First-principles data

formula & space group & system & method & largest local spin magnetic moment μ_spin [Bohr magnetons] & measured \\
\hline
Zn2EuGe2 & #139 & at 0.5 GPa & PBEsol & 6.728 & - \\
HFeO2 & P-1 & at 6 GPa & LDA (VWN) & 3.427 & HFeO2 (α (goethite), Pnma) at ambient pressure: ordered moment = 4 μB (for Fe) \\
MoSn2S6 & C2/m & -1.2% biaxial strain in the (001) plane & HSE06 & 1.708 & - \\
MnK2F4 & #139 & +0.75% uniaxial strain along [110] & PBEsol+U & 4.626 & unstrained MnK2F4 (K2NiF4 type, I4/mmm): ordered moment = 4.54 μB (single crystal, for Mn, 4.2 K, neutron scattering) \\